[r2SCAN] half-Heusler LiAlGe (remark: signs depend on the cell's orientation): piezoelectric strain constant d14 = 8.2 pC/N
[r2SCAN] barium zinc oxide BaZnO2 [P3121, trigonal] (remark: signs depend on the cell's orientation): piezoelectric strain constant d11 = 11.4 pC/N, piezoelectric strain constant d14 = 3.3 pC/N
[r2SCAN and HSE06] barium lanthanum copper oxide BaLaCuO4 [I4mm, tetragonal] (remark: signs depend on the cell's orientation): piezoelectric strain constant d15 = 7.4 pC/N, piezoelectric strain constant d31 = -5.1 pC/N, piezoelectric strain constant d33 = 18.7 pC/N
[r2SCAN+U and HSE06] CoTi3Sn2(PO4)6 [P1] (remark: signs depend on the cell's orientation): piezoelectric strain constant d11 = 0.1 pC/N, piezoelectric strain constant d12 = 0.1 pC/N, piezoelectric strain constant d13 = 0.1 pC/N, piezoelectric strain constant d14 = 0.0 pC/N, piezoelectric strain constant d15 = -5.7 pC/N, piezoelectric strain constant d16 = 1.4 pC/N
[r2SCAN] Zn3GaRhO6 [R3m] (remark: signs depend on the cell's orientation): piezoelectric strain constant d15 = -2.8 pC/N, piezoelectric strain constant d22 = 0.7 pC/N, piezoelectric strain constant d31 = -0.7 pC/N, piezoelectric strain constant d33 = 1.7 pC/N
[r2SCAN] Mg4P6N12Se [I-43m] (remark: signs depend on the cell's orientation): piezoelectric strain constant d14 = 3.3 pC/N
[r2SCAN] Mg4SiS6 [Cc, monoclinic] (remark: signs depend on the cell's orientation): piezoelectric strain constant d11 = -7.6 pC/N, piezoelectric strain constant d12 = 6.9 pC/N, piezoelectric strain constant d13 = -0.4 pC/N, piezoelectric strain constant d15 = -8.9 pC/N, piezoelectric strain constant d24 = -17.2 pC/N, piezoelectric strain constant d26 = 10.8 pC/N
[r2SCAN] barium indium oxide Ba2In2O5 [I-42m, tetragonal] (remark: signs depend on the cell's orientation): piezoelectric strain constant d14 = 24.8 pC/N, piezoelectric strain constant d36 = 23.4 pC/N